Simulation summary

compound, space group, method, directional harmonic mean hole mass ⟨1/mh*⟩⁻¹ [m_e]
ordered Ba0.5Ca0.5Mg2Bi2, Cmme, DFT-r2SCAN, 0.273